DFT results

## low-density amorphous InGaZnO4 (5.24 g/cm³), O atom (bonded to 2 In and 1 Ga; 2.55 Å from the defect) at an O vacancy holding one H (charge +1; as H on metal; the missing O was bonded to 1 In and 2 Zn; nearest metals Zn at 1.8 Å, In at 2.2 Å, Zn at 2.9 Å, Ga at 3.1 Å and Ga at 3.2 Å)
LAK on r²SCAN geometries results
remark: such values missed their lab check; a learned potential made the glass
C_Q(¹⁷O): 3.60 MHz